Q: What does rev-vdW-DF2//r²SCAN+rVV10 give for the reaction Zr(CH3)2* + 2 F* → Zr vacancy + ZrF2(CH3)2(g) at a top Zr atom (originally bonded to 6 F) on beta-ZrF₄ (100) (simulation cell with a 1.54 nm² cross-section parallel to the surface) (remark: not checked against measurements)?
A: The etch product desorption energy is 2.40 eV.

Q: What does r²SCAN+rVV10 give for the reaction HfBr* + 3 F* → Hf vacancy + HfF3Br(g) at a top Hf atom (originally bonded to 6 F) on HfF4(100) (1.52 nm² cell) (remark: not checked against measurements)?
A: The etch product desorption energy is 3.58 eV.

Q: What does HSE06-D3(BJ)//r²SCAN+rVV10 give for the reaction Zn(CH3)* + F* → Zn vacancy + ZnF(CH3)(g) at a top Zn atom (originally bonded to 5 F) on ZnF₂(110) (simulation cell with a 1.65 nm² cross-section parallel to the surface) (remark: not checked against measurements)?
A: The etch product desorption energy is 2.22 eV.

Task: estimate the RPBE//r²SCAN+rVV10 result for the reaction LaBr2* + F* → La vacancy + LaFBr2(g) at a top La atom (originally bonded to 9 F) on LaF₃(0001) (simulation cell with a 1.33 nm² cross-section parallel to the surface) (remark: not checked against measurements).
Answer: etch product desorption energy 2.99 eV

Task: estimate the rev-vdW-DF2//r²SCAN+rVV10 result for the reaction CuCl(PEt3)* → CuCl(PEt3)(g) at the added Cu atom (originally bonded to 3 Cu) on Cu(111) carrying one adatom (simulation cell with a 1.37 nm² cross-section parallel to the surface) (remark: not checked against measurements).
Answer: etch product desorption energy 1.80 eV

Task: estimate the RPBE//r²SCAN+rVV10 result for the reaction Sr(Me2amd)2* → Sr vacancy + Sr(Me2amd)2(g) (Me2amd = N,N'-dimethylacetamidinate) at a top Sr atom (originally bonded to 7 F) on SrF2(111) (1.29 nm² cell) (remark: not checked against measurements).
Answer: etch product desorption energy 2.02 eV

Q: What does rev-vdW-DF2//r²SCAN+rVV10 give for the reaction Al(CH3)* + 2 F* → Al vacancy + AlF2(CH3)(g) at a top Al atom (originally bonded to 5 F) on amorphous AlF3 (1.39 nm² cell) (remark: not checked against measurements; one site of one small amorphous model)?
A: The etch product desorption energy is 3.54 eV.

Q: What does ωB97M-V//r²SCAN+rVV10 give for the reaction InCl3(N2H4)2* + 3 H* (on O) → In vacancy holding 3 H + InCl3(N2H4)2(g) at a top In atom (originally bonded to 5 O) on bare bixbyite In₂O₃(111) surface (simulation cell with a 1.78 nm² cross-section parallel to the surface) (remark: not checked against measurements; a state may be metastable)?
A: The etch product desorption energy is 3.39 eV.

Q: What does HSE06-D3(BJ)//r²SCAN+rVV10 give for the reaction Y(CH3)* + 2 F* → Y vacancy + YF2(CH3)(g) at a top Y atom (originally bonded to 8 F) on YF₃(010) (simulation cell with a 1.66 nm² cross-section parallel to the surface) (remark: not checked against measurements)?
A: The etch product desorption energy is 5.79 eV.

Task: estimate the ωB97M-V//r²SCAN+rVV10 result for the reaction ZrBr* + 3 F* → Zr vacancy + ZrF3Br(g) at a top Zr atom (originally bonded to 6 F) on beta-ZrF₄ (1̄11) (simulation cell with a 1.80 nm² cross-section parallel to the surface) (remark: not checked against measurements).
Answer: etch product desorption energy 2.65 eV

Q: What does r²SCAN+rVV10 give for the reaction Al(CH3CN)* + 3 F* → Al vacancy + AlF3(CH3CN)(g) at a top Al atom (originally bonded to 3 O and 3 F) on fluorinated alpha-Al₂O₃(0001), 15.3 F/nm² (simulation cell with a 1.37 nm² cross-section parallel to the surface) (remark: not checked against measurements; a state may be metastable)?
A: The etch product desorption energy is 2.23 eV.

Task: estimate the HSE06-D3(BJ)//r²SCAN+rVV10 result for the reaction Mg(PMe3)* + 2 Cl* → Mg vacancy + MgCl2(PMe3)(g) at a top Mg atom (originally bonded to 5 Cl) on MgCl2(10-14) (1.56 nm² cell) (remark: not checked against measurements).
Answer: etch product desorption energy 3.48 eV

Q: What does r²SCAN+rVV10 give for the reaction Li* + F* → Li vacancy + LiF(g) at a top Li atom (originally bonded to 5 F) on LiF(100) (simulation cell with a 1.18 nm² cross-section parallel to the surface) (remark: not checked against measurements)?
A: The etch product desorption energy is 4.18 eV.

Task: estimate the HSE06-D3(BJ)//r²SCAN+rVV10 result for the reaction Co(HCOO)* + Cl* → Co vacancy + CoCl(HCOO)(g) at a top Co atom (originally bonded to 5 Cl) on CoCl₂(101̄4) (simulation cell with a 1.49 nm² cross-section parallel to the surface) (remark: not checked against measurements).
Answer: etch product desorption energy 2.96 eV

Q: What does HSE06-D3(BJ)//r²SCAN+rVV10 give for the reaction Ga(CF3COO)3* + 3 H* (on O) → Ga vacancy holding 3 H + Ga(CF3COO)3(g) at a top Ga atom (originally bonded to 3 O) on clean β-Ga₂O₃(010) (simulation cell with a 1.37 nm² cross-section parallel to the surface) (remark: not checked against measurements; a state may be metastable; crowded by its periodic images; the surface is metastable, as it has a lower form)?
A: The etch product desorption energy is 5.22 eV.

Task: estimate the HSE06-D3(BJ)//r²SCAN+rVV10 result for the reaction Ti* + 4 F* → Ti vacancy + TiF4(g) at a top Ti atom (originally bonded to 4 O and 2 F) on fluorinated anatase TiO2(101), with 10.3 F per nm² (1.16 nm² cell) (remark: not checked against measurements).
Answer: etch product desorption energy 3.62 eV